## non-crystalline HfO2 layer over a non-crystalline SiO2 underlayer, Si atom (bonded to 4 O at 1.59 to 1.63 Å; 3.3 Å from the defect's centre; 1.4 Å into the amorphous SiO2 from the interface) at Ti on Hf's site (charge -1; spin moment 1 μB; at the interface) in a stack
r2SCAN ΔSCF on HSE06 geometries results
remark: atoms' shifts narrowly missed their lab check; one small model of the interface; the mean of any spin-split line; includes a wider rearrangement of the stack; the frozen core made Si's shifts 12% too large in test molecules
core-level Si 2p binding-energy shift (relative to the mean line inside the amorphous SiO2 without the defect): -0.45 eV